Crystal, Symmetry, System, Method, Remark, Result
otherwise H-covered Si(111), -, "band of the symmetric Si-H stretch of SiH3 bonded to Si (one mode per cell) at the reacting site after the step SiH4(g) → SiH3* + H* (at two neighbouring top atoms (bare Si and bare Si)), 1.2 nm² cell", r2SCAN+rVV10, "not checked against measurements; this method's intensities are noisy on Si and Ge, and weak ones by twofold or more; the product may have lower forms", infrared band strength per cell for out-of-plane polarisation 21 km/mol
alpha-quartz SiO2, P3221, "Au on Si's site, charge 0, spin 1/2, about C1 symmetry, nucleus: O with 2 Si at 1.61 to 1.62 Å, 6.05 Å from the atom with the most spin", r2SCAN on HSE06 geometries, in a test radical the isotropic part was over 25% off the all-electron value, isotropic hyperfine interaction with the oxygen-17 nucleus -2.31 MHz; electron–nuclear dipolar coupling constant T for ¹⁷O (A∥ = A_iso + 2T) -5.88 MHz
low-density amorphous InGaZnO4 (5.24 g/cm³), -, "O atom (bonded to 1 In, 1 Ga and 1 Zn; 3.26 Å from the defect) at an O vacancy (charge 0; the missing O was bonded to 1 In, 1 Ga and 2 Zn; nearest metals Ga at 1.5 Å, In at 1.9 Å, Zn at 2.4 Å, Zn at 2.5 Å and Zn at 3.6 Å)", LAK on r2SCAN geometries, such values missed their lab check; a learned potential made the glass, ¹⁷O quadrupole coupling constant (C_Q) 4.14 MHz
bare Mo(110) facet, -, "reaction Mo(CO)6 → Mo(CO)5* + CO* (dissociative adsorption), lateral cell area of 1.12 nm²", RPBE//r2SCAN+rVV10, not checked against measurements, "reaction energy relative to the separated reactants -2.46 eV; reaction energy for the lowest-energy site found, from separated reactants to product -2.81 eV"
Pbca-HfO2 (antipolar orthorhombic polymorph), -, "epitaxially strained to the (011) plane of the polar phase at +3% biaxial strain, in its own lowest-energy orientation", r²SCAN, not checked against measurements, theoretical band gap Eg 4.72 eV
"SnO2 (tetragonal, P42/mnm) with 6.25% As occupancy of the Sn site (1.7×10²¹ cm⁻³)", -, "regularly spaced neutral dopants, constrained to the pristine r2SCAN cell", r²SCAN, the same calculation in HSE06 missed its lab check, relative SOC correction to m_opt for the undoped host with rigid bands at the same electron concentration n 0.0 %
elementary step CHCCHCHC* + * → CCHCHC* + CH* on Ru(10-11), -, -, harmonic transition-state theory on RPBE//rev-vdW-DF2, -, "log10 kf(200 °C) in s⁻¹ 6.7; log10 kf(300 °C) in s⁻¹ 7.8; log10 kf(400 °C) in s⁻¹ 8.5; 300 °C reverse rate constant per site at unit coverages, log10(k/s⁻¹) -0.9"
lone Pt ad-atom on Ir(111), -, -, GGA-PBEsol, the same calculation in r2SCAN+rVV10 missed its lab check on metal adatoms, "E_ads (vs. isolated atom, negative = bound) -5.398 eV"